When W3B2 (I41/amd) is calculated with r²SCAN, the bulk modulus is 350 GPa.

We ran RPBE on a (0001)-oriented Ge3Te4 surface (R-3m) and found that its CO adsorption energy using the revised PBE functional of Hammer, Hansen and Nørskov is -0.01 eV, its COOH adsorption energy using the revised PBE functional of Hammer, Hansen and Nørskov is 0.70 eV and its difference in adsorption energies ΔΔE_ads(CO − COOH) at the RPBE level is -0.71 eV.

We ran r2SCAN+U on MnZrO3 (R3c) and found that its modulus of rigidity (G) is 75 GPa and its Young modulus is 197 GPa.

When an isolated Sc solute atom in Ti3AlC4 (Pm-3m) is calculated with r²SCAN, the dilute heat of solution of Sc is -2.08 eV, the solution energy of Sc at the solubility limit is 0.20 eV and the ΔV_rel(Sc) is 5.2 Å^3.

When PtTe (R-3m) is calculated with r2SCAN+rVV10, the E_exfol is 41.3 meV Å⁻² and the exfoliation energy without dispersion correction is 18.6 meV Å⁻².

When InZr6N4 (Cmcm) is calculated with r²SCAN, the bulk modulus is 182 GPa.

When Zn3BeS4 (I-42m) is calculated with HSE06, the calculated band gap is 3.92 eV.

We ran r2SCAN+U, scaled to measurement on Ca2ZnO3 (Cmc2_1) and found that its Mn²⁺ emission energy (r2SCAN+U) is 1.73 eV.